Computed values

Within r2SCAN+rVV10//rev-vdW-DF2, the bond scission of adsorbed SiH2F2 that gives SiHF2* and H* on ruthenium (0001) (remark: the same calculation in rev-vdW-DF2 missed its lab check; it probably has a faster way to split; no saddle was found on the path; a reactant or product has no intact minimum) is found to have an apparent activation energy along the proposed path, relative to the reactant in the gas phase of -0.31 eV.